Simulation summary

Cr<sub>2</sub>NbVO<sub>8</sub> (space group Pmmm, orthorhombic); BLYP; magnetic moment per atom 0.5 Bohr magnetons per atom
Li2CaPbCl6 (space group R3), +3% uniaxial strain along [0001]; HSE06 (remark: doubtful); hole effective mass (harmonic mean over directions) 2.867 mₑ